Simulation summary

r2SCAN gives Ca4Pt2Si in P4/mmm a density of 5.53 g/cm³, a cohesive energy of 4.20 eV/atom and a states at Fermi level of 0.419 per eV per atom.
the study of doping limits (r²SCAN, against HSE06's band edges) gives titanium orthosilicate in Cmcm a p-type doping limit above the valence-band top of 1.46 eV and a n-type doping limit below the conduction-band bottom of -0.83 eV.
r²SCAN+rVV10 predicts that the (0001) surface of Tl2S in P63/mmc has an ionization energy of 4.34 eV.
PET-MAD, in a cluster expansion on structures that the potential relaxed and DFT didn't gives La3RuPt2In3 in P-62m (pair: Pt Ru) (remark: not scaled to DFT) an ordering energy by a learned potential's cluster expansion, scaled to DFT of 22 meV per atom.
r2SCAN gives BaCo2Si2 in I4/mmm a root-mean-square Fermi velocity of 4.72 10⁵ m/s.
r2SCAN gives a (310)-oriented surface of luzonite Ga3AlAs4 in P-43m a surface energy of 0.94 J/m².
r2SCAN gives CuHf31N32 in Pm-3m (no spin) a density of 13.57 g/cm³, a cohesive energy of 7.36 eV/atom and a states at Fermi level of 0.284 per eV per atom.
r2SCAN predicts that LaHfN2 in R-3m has a surface energy of the lowest termination of the easiest face of 1.11 J/m².